an optimally tuned hybrid (PBE-based) run on AlAg2BSe4 in I-4 finished: short-range HFX fraction αSR (tuned) = 32.9 %, ⟨r²⟩ − ⟨r⟩² of the Wannier function used for tuning = 2.48 Å²
an optimally tuned hybrid (PBE-based) run on TiCu2Cs2GeO6 in P2/c finished: short-range HFX fraction αSR (tuned) = 29.4 %, ⟨r²⟩ − ⟨r⟩² of the Wannier function used for tuning = 0.90 Å²
an optimally tuned hybrid (PBE-based) run on Y2Se3 in R-3m finished: short-range HFX fraction αSR (tuned) = 36.2 %, ⟨r²⟩ − ⟨r⟩² of the Wannier function used for tuning = 2.63 Å²
an optimally tuned hybrid (PBE-based) run on BiAsO4 in I41/amd finished: short-range HFX fraction αSR (tuned) = 25.8 %, ⟨r²⟩ − ⟨r⟩² of the Wannier function used for tuning = 0.91 Å²
an optimally tuned hybrid (PBE-based) run on Cs2Ge2Se5 in P-43m finished: short-range HFX fraction αSR (tuned) = 39.3 %, ⟨r²⟩ − ⟨r⟩² of the Wannier function used for tuning = 2.57 Å²
an optimally tuned hybrid (PBE-based) run on GaHg2AgS4 in I-42m finished: short-range HFX fraction αSR (tuned) = 25.0 %, ⟨r²⟩ − ⟨r⟩² of the Wannier function used for tuning = 2.30 Å²
an optimally tuned hybrid (PBE-based) run on HfY2CaSe6 in Fdd2 finished: short-range HFX fraction αSR (tuned) = 35.7 %, ⟨r²⟩ − ⟨r⟩² of the Wannier function used for tuning = 2.61 Å²
an optimally tuned hybrid (PBE-based) run on PbLi2S2 in P-3m1 finished: short-range HFX fraction αSR (tuned) = 26.5 %, ⟨r²⟩ − ⟨r⟩² of the Wannier function used for tuning = 3.29 Å²